{"compound": "(010)-oriented CdSrRaSb2 surface", "space_group": "No. 36", "system": "9.4 Å slab", "method": "DFT (PBEsol)", "theoretical lowest direct band-gap energy E_dir [eV]": 0.361}